Calculated properties

LaYScAlO6 (I-4) by GGA-PBE (remark: doubtful: it includes the strain energy of another functional's geometry) -> mixing enthalpy with respect to I-42m LaYAl2O6 and I-42m LaYSc2O6 -2.403 meV/atom